Simulation summary

We ran PBEsol on MgCd2SSe2 in Cmc21 and found that its ΔHf is -0.83 eV atom⁻¹.

We ran PBEsol on MgPb3Se2Te2 in R3m, No. 160 and found that its ΔHf is -0.57 eV atom⁻¹.

We ran HSE06 on CdZn3O2S2 in C2, No. 5 and found that its ΔHf is -1.10 eV atom⁻¹.

We ran OFR2 on the hafnium copper germanide HfCuGe in P4/nmm, No. 129 (remark: doubtful: it includes the strain energy of another functional's geometry) and found that its ΔHf is -0.53 eV atom⁻¹.

When InAlGa2As4 in Amm2 is calculated with r²SCAN+D4, the ΔHf is -0.45 eV atom⁻¹.

We ran SCAN+rVV10 on t-VLaO4 and found that its ΔHf is -3.39 eV atom⁻¹.

When the sodium lithium antimonide NaLi2Sb in Amm2, No. 38 is calculated with PBEsol, the ΔHf is -0.46 eV atom⁻¹.

When intermetallic Ba3SrCa4Sn4 in Pm, No. 6 is calculated with WC (remark: doubtful: it includes the strain energy of another functional's geometry), the ΔHf is -0.72 eV atom⁻¹.

When intermetallic Ti4PdHg in P4/mmm, No. 123 is calculated with r2SCAN, the ΔHf is -0.29 eV atom⁻¹.

We ran LDA on BaY2Si6 in R-3m and found that its ΔHf is -0.48 eV atom⁻¹.

We ran r2SCAN on the lead gallium niobium oxide Pb2GaNbO6 in I4/m, No. 87 and found that its ΔHf is -2.05 eV atom⁻¹.

We ran r2SCAN on Ca4As2HI in R-3m, No. 166 and found that its ΔHf is -1.33 eV atom⁻¹.

When SnSSe in P-3m1, No. 164 is calculated with PET-MAD-S 1.6 (machine-learned potential) (remark: doubtful: it includes the strain energy of another functional's geometry), the ΔHf is -0.45 eV atom⁻¹.

We ran PET-OMat-S (machine-learned potential) on Sn2SeTe in Pmm2, No. 25 and found that its ΔHf is -0.35 eV atom⁻¹.

We ran PET-OMAD-S (machine-learned potential) on intermetallic YIrZn in Cmcm, No. 63 and found that its ΔHf is -0.65 eV atom⁻¹.

We ran RPA@r²SCAN on RhLi2O2F in P-3m1, No. 164 and found that its ΔHf is -1.98 eV atom⁻¹.

We ran PBEsol on Ta4CN3 in Pmm2 and found that its ΔHf is -1.09 eV atom⁻¹.

When intermetallic Mg2NiIr in Fm-3m, No. 225 is calculated with revTPSS, the ΔHf is -0.16 eV atom⁻¹.

When La2Zn3NiAl2 in P3m1 is calculated with PBEsol, the ΔHf is -0.37 eV atom⁻¹.

When intermetallic RuCuAl2 in Fm-3m, No. 225 is calculated with optB88-vdW, the ΔHf is -0.43 eV atom⁻¹.

When LiVTe2 in P63/mmc is calculated with PET-OMat-S (machine-learned potential), the ΔHf is -0.54 eV atom⁻¹.

We ran WC on Ba3SiS4O in R3m, No. 160 (remark: doubtful: it includes the strain energy of another functional's geometry) and found that its ΔHf is -1.94 eV atom⁻¹.

When GaPS2Se2 in P1 is calculated with PBEsol, the ΔHf is -0.35 eV atom⁻¹.

We ran r2SCAN on BaSr3Mg4 in Im-3m and found that its ΔHf is -0.04 eV atom⁻¹.

We ran SOGGA on GaIn4As3Sb2 in R3m, No. 160 and found that its ΔHf is -0.06 eV atom⁻¹.

We ran SevenNet-l3i5 (machine-learned potential) on intermetallic MoNiAl2 in P4/mmm, No. 123 (remark: doubtful: it relaxed to a cell whose proportions differ from the given one's by over 8%) and found that its ΔHf is -0.35 eV atom⁻¹.

We ran PBEsol on AlBP2 in P3m1, No. 156 and found that its ΔHf is -0.22 eV atom⁻¹.

We ran PBEsol on the cobalt aluminum silicide Co2AlSi3 in Pn-3m, No. 224 and found that its ΔHf is -0.53 eV atom⁻¹.

When Zn2AcPAs2N2 in Fmm2, No. 42 is calculated with PET-OMat-S (machine-learned potential), the ΔHf is -0.38 eV atom⁻¹.

When intermetallic Ba2SrCa7Cd2 in I4mm, No. 107 is calculated with r²SCAN+SOC, the ΔHf is -0.10 eV atom⁻¹.

When the titanium tantalum niobium carbide TiTa4NbC6 in P3m1, No. 156 is calculated with PET-MAD-S 1.6 (machine-learned potential), the ΔHf is -0.79 eV atom⁻¹.

When intermetallic MgLaAg2 in R-3m, No. 166 is calculated with WC, the ΔHf is -0.26 eV atom⁻¹.